Computed values

compound; space group; case; theory; remark; result
InGaZnO4 (amorphous, low density, 5.24 g/cm³); -; "Zn atom (bonded to 4 O; 3.65 Å from the defect) at interstitial H (charge -1; as H on metal; nearest metals Zn at 1.7 Å, Zn at 1.8 Å, Ga at 3.3 Å, In at 3.5 Å and In at 3.6 Å)"; LAK on r2SCAN geometries; "such values missed their lab check; a learned potential made the glass; usually not the lowest form at this charge; includes a lasting rearrangement of the glass"; ⁶⁷Zn NQCC (C_Q) 29.8 MHz
an O dangling bond (backed by two Hf) with F in place of the O near the interface of amorphous HfO2 on monolayer WSe2; -; 1.5 Å into the amorphous HfO2 from interface 1; r2SCAN+rVV10; "one site in one model; not checked against measurements"; passivation reaction energy (negative if exothermic) exchanging atoms with F2 molecules and O2 molecules (Fermi level at mid-gap of monolayer WSe2) -1.31 eV
β-Si3N4; P6_3/m; substitutional phosphorus impurity at the nitrogen site, charge -1, spin 1/2, on the N site with 3 Si at a mean 1.74 Å, about C1 symmetry, nucleus: N with 3 Si at 1.70 to 1.76 Å, 1.76 Å from the atom with the most spin; DD-PBE0 on HSE06 geometries; this charge is never the stable one; "a_iso(¹⁴N) 48.4 MHz; dipolar hyperfine coupling T of ¹⁴N (A∥ = A_iso + 2T) 1.64 MHz; e²Qq/h (¹⁴N) -2.31 MHz; Voronoi spin population of the atom 0.056 electrons"
amorphous mixed oxide of indium, gallium and zinc in the atomic proportions 2:2:1; -; O atom (neighbours Ga at 1.84 Å (which has 4 O), In at 2.20 Å (6 O), In at 2.32 Å (6 O), In at 2.40 Å (5 O)), pristine structure from quench run 3, 1 eV line broadening, absolute energy scale set by the measured peak of ZnO; r2SCAN with a full core hole; "such values missed their lab check; a learned potential made the glass"; "oxygen K-edge photoabsorption onset (defined by σ reaching 0.25 Mb) 531.79 eV; absorption-weighted mean photon energy ⟨E⟩ at the O K edge from 528 to 548 eV 538.25 eV; X-ray absorption peak energy E_p (O K edge, 1st of 3 peaks) 533.2 eV; O K-edge XAS peak position (peak 2 of 3) 538.2 eV; energy position of peak 3 of 3 in the O K-edge absorption spectrum 544.8 eV"
monoclinic HfO2; P2_1/c; fluorine in an interstitial position complexed with hydrogen in an interstitial position, charge -1, spin 1/2, about C1 symmetry, nucleus: Hf with 7 O at 2.04 to 2.25 Å, 5.67 Å from the atom with the most spin; DD-PBE0 on HSE06 geometries; this charge is never the stable one; Voronoi spin population of the atom 0.007 electrons
H-Ge(100) surface (2×1, 1 H on each dimer atom); -; etch step (*Ge)2(*GeH)GeH + H2O(g) + H2O(g) → (*Ge)(*GeH)GeH(OH) + *GeH + H2O(g) (H2O breaking the Ge-Ge back bond, with a second H2O as the proton's relay), cell area 1.28 nm²; HSE06-D3(BJ)//r2SCAN+rVV10 with a ωB97M-V cluster correction; r2SCAN+rVV10 missed its lab check on barriers; "reaction barrier measured from the adsorbed initial state 2.21 eV; E_TS (relative to separated reactants) 1.59 eV; reverse barrier height measured from the adsorbed product state 1.22 eV; overall energy barrier (largest increase from any state to a subsequent one, including desorption) 2.21 eV"
alpha-quartz SiO2; -; substitutional gallium impurity at the silicon site, lowest-energy configuration for each charge state; DFT-HSE06; "the supercell may bias an open shell's anisotropy; not checked against measurements"; "formation enthalpy change ΔH_f of the defect (q = +1, E_F = E_VBM) at -1.5% hydrostatic volumetric strain 24 meV; formation enthalpy change ΔH_f of the defect (q = +1, E_F = E_VBM) at +1.5% hydrostatic volumetric strain -20 meV; strain-induced shift in formation energy under -2% in-plane biaxial strain on (001), q = +1, E_F = E_VBM 73 meV; strain-induced shift in formation energy under +2% in-plane biaxial strain on (001), q = +1, E_F = E_VBM -86 meV; change in defect formation energy at -1% strain under uniaxial stress along [100] for charge state +1, most favorable orientation, Fermi level at the VBM 6 meV; change in defect formation energy at +1% strain under uniaxial stress along [100] for charge state +1, most favorable orientation, Fermi level at the VBM -23 meV"
polar orthorhombic (space group No. 29) ZrO2 co-substituted with Gd (6.25% of cation sites) and Sc (6.25% of cation sites) plus compensating O-site vacancies (3.12% of O sites); -; σ = 0, Zr28Gd2Sc2O62 SQS (one configuration), monodomain, direction 1 = longest axis, direction 3 = +P defined from the fluorite structure; DFT-HSE06; "not checked against measurements; a more distorted form of the stress-free polar phase is lower"; "C44 73 GPa; C55 62 GPa; C66 94 GPa"